Simulation summary

With r2SCAN+rVV10, we obtain for a neutral In atom on Si's site in clean Si(001)-2×1, with its top layer of P (2.36 nm² cell) (remark: includes a rearrangement of the surface) a mean length of the In atom's bonds to the host (in the third atomic layer (under a dimer row)) of 2.50 Å.